Crystal, Space group, Case, experiment, Method, Remark, Result
Mn2Fe, C2/c, -, -, GGA-PBEsol, -, average DOS within approximately ±0.2 eV of the Fermi level 1.080 states/eV per atom; shear modulus (VRH average) 173.8 GPa; polycrystalline Young's modulus (Hill) 440.8 GPa; VRH Poisson's ratio 0.268; polycrystalline longitudinal elastic wave velocity v_l 7.786 km/s; polycrystalline transverse sound velocity 4.381 km/s
NaLuRuH6, F-43m, under +2.25% shear between [110] and [001], -, GGA-PBEsol, without LO-TO splitting, ω_max(Γ) 1866 1/cm
scheelite-type hafnium orthosilicate, -, -, HfSiO4 (phase not stated): electronic permittivity 3.8, PBEsol+U, -, average ε_∞ 4.327; static refractive index n(0) averaged over directions 2.080; birefringence Δn (n_e − n_o) -0.015
hexagonal magnesium boron nitride, -, (0001) in-plane biaxial strain of -1.5%, -, r²SCAN, -, strain-induced change in total energy 4.098 meV per atom; mean in-plane stress σ_∥ (positive = tensile) -3.644 GPa
Mg2CdZnO4, Pmmm, -, -, rVV10, -, "volumetric mass density 5.484 g/cm³; average distance from each atom to its closest neighbor 2.164 Å; unit-cell edge length a 3.116 Å; cell parameter along the b axis 4.481 Å; length of lattice vector c 6.297 Å; ⟨d_NN⟩ (Cd site, 4-fold coordination) 2.281 Å"
Fe6Ga3Al2V, Immm, -, -, PBEsol+DMFT, -, maximum long-time d-shell magnetic moment in the paramagnetic phase 0.502 μB; max. d-shell μ_inst 1.752 μB; quasiparticle mass enhancement 1/Z 1.613
VMo3Cu4Al4, I4mm, -, -, GGA-PBEsol, -, E_form -0.18 eV atom⁻¹
ScInGa2N4, P3m1, under 1.5 GPa, -, r²SCAN, -, volume strain ε_V -0.900 %
TiNbVW, F-43m, (001) in-plane biaxial strain of -1.5%, -, vdW-DF3-opt2, -, lowest ω_opt(Γ) (< 0 if imaginary) 158.2 1/cm
Hf2Si3C5, I-4m2, -, -, MACE-MPA-0 (machine-learned potential), without LO-TO splitting, ω_max(Γ) 695 1/cm
CrSbF6, R-3, under +3% shear between [1-100] and [0001], -, OFR2, -, largest atomic spin magnetic moment 2.816 μB
ScS2, C2/m, -, -, r²SCAN, -, calculated band gap 1.69 eV
CsLi2CeCl6, R-3, -, -, MACE-MPA-0 (machine-learned potential), -, E_form -2.14 eV atom⁻¹
Fr2Ag3Cl5, C2/m, -, -, HSE, -, d_avg (Ag site to first-shell neighbours) 2.825 Å
LaFe2Si2, I4/mmm, -, -, r²SCAN, -, average DOS within approximately ±0.2 eV of the Fermi level 0.588 states/eV per atom
HfGa5, Cmmm, -, -, r²SCAN, without LO-TO splitting, ω_max(Γ) 215 1/cm
CsTl2NbSe4, I-42m, -, -, PET-MAD-S 1.6 (machine-learned potential), -, lowest ω_opt(Γ) (< 0 if imaginary) 25.35 1/cm
Ti3MoIr2, Cmmm, -, -, HSE, -, θ_D from elastic constants 443.6 K
potassium gallium hydride, F-43m, -, -, GGA-PBEsol, without LO-TO splitting, ω_max(Γ) 1801 1/cm
Cd3PbSe4, R3m, -, -, GGA-PBEsol, -, mean atomic volume 30.4 Å^3/atom
NaAgF2, P21/m, "+2% uniaxial strain along [100], other dimensions held", -, GW (G0W0 from HSE06), -, "calculated direct gap E_g,dir 4.669 eV"
Li2PdO2, Immm, -, -, HSE, -, "calculated direct gap E_g,dir 3.735 eV"
Mg2Zn3O5, I-4m2, under 3 GPa, -, rigid-ion Morse (force field), -, mean atomic volume 11.6 Å^3/atom
CaSc2TiO6, R-3, -, -, GGA-PBEsol, -, shear modulus (VRH average) 65.06 GPa; polycrystalline Young's modulus (Hill) 163.6 GPa; elastic modulus C11 298.4 GPa; elastic modulus C12 100.9 GPa; elastic modulus C13 43.03 GPa
CsScSe2, C2/c, -, -, mTASK, -, CBM effective mass 2.30 m₀
NbPd, Pmma, lattice parameters set to VPd values, -, HISS, -, calculated band gap 0.00 eV
HfNbZnC, P-3m1, -, -, GGA-PBEsol, -, elastic modulus C33 219.1 GPa; elastic modulus C44 72.01 GPa; VRH Poisson's ratio 0.267; polycrystalline longitudinal elastic wave velocity v_l 5.189 km/s; polycrystalline transverse sound velocity 2.925 km/s; θ_D from elastic constants 392.0 K
HfAl2Mn3, P4/mmm, -, -, GGA-PBEsol, doubtful: it relaxed to a cell whose proportions differ from the given one's by over 8%, total magnetic moment per atom 0.78 Bohr magnetons per atom
Ba2Ag5BiS6, C2/m, -, -, PET-MAD-S 1.6+D3(BJ) (machine-learned potential), -, E_form -0.95 eV atom⁻¹
Mg3N2, P63/mmc, "-2.25% biaxial strain in the (0001) plane, other dimensions held", -, SevenNet-0 (machine-learned potential), without LO-TO splitting, ω_max(Γ) 682 1/cm
Zn2SeTe, R3m, -, "ZnSe0.5Te0.5 (alloy, F-43m): band gap 2.3 eV", LDA, -, calculated band gap 0.49 eV
GaZn5, P-3m1, lattice parameters set to GaAl5 values, -, vdW-DF3-opt2, -, average DOS within approximately ±0.2 eV of the Fermi level 0.323 states/eV per atom